formula & case & functional & remark & result \\
\hline
bilayer of GaSe-type GaInS2 (S-In-Ga-S from the bottom) on HfSe2 with its upper layer shifted 5/12 of the cell's long diagonal from AbC CaaC stacking & A/B/C positions listed from the lowest plane, anions capitalized, commensurate cell from straining to a common lattice, AbC AbbA is at 1/3 & r2SCAN+rVV10 & not checked against measurements & energy relative to AbC AbbA stacking 9.90 meV per unit cell; vdW gap d_vdW (atomic plane to atomic plane) 3.158 angstrom; electrostatic potential jump from the vacuum below to the vacuum above 383.7 mV \\
a bilayer of GaSe-type Ga2SSe (S-Ga-Ga-Se from the bottom) on ZrS2 with its upper layer shifted 5/12 of the cell's long diagonal from AbC CaaC stacking & sites lettered from the bottom, anions in capitals, strained to a common lattice, AbC AbbA is at 1/3 & r2SCAN+rVV10 & not checked against measurements & energy relative to AbC AbbA stacking 10.38 meV per unit cell; vdW gap d_vdW (atomic plane to atomic plane) 3.125 angstrom; electrostatic potential jump from the vacuum below to the vacuum above 264.8 mV \\
bilayer of GaSe-type Ga2SeTe (Se-Ga-Ga-Te from the bottom) on ZrSe2 in AbC BccB stacking & stacking notation starts at the bottom, capitals mark anions, common in-plane lattice imposed on the layers & LDA & not checked against measurements; rough, as the gap is nearly or fully closed & energy relative to AbC AbbA stacking 33.40 meV per unit cell; vdW gap d_vdW (atomic plane to atomic plane) 3.062 angstrom; electrostatic potential jump from the vacuum below to the vacuum above 495.6 mV; interlayer shear mode frequency in the rigid-layer approximation 10.6 1/cm; interlayer breathing frequency ωLB in the rigid-layer model 28.4 1/cm \\